Simulation summary

| formula | case | theory | remark | density of electronic states g(E) within roughly 0.2 eV on either side of the Fermi level [states/eV per atom] |
|---|---|---|---|---|
| Rb | (001) slab, roughly 11 angstroms thick | DFT (LDA) | doubtful | 1.166 |